compound	case	theory	d_min(As–S), q = +1 [angstrom]	magnitude of the As displacement from its lattice site for defect charge +1 [angstrom]
galena (PbS)	substitutional As on the Pb site (As_Pb)	HSE06 hybrid DFT	2.29	0.47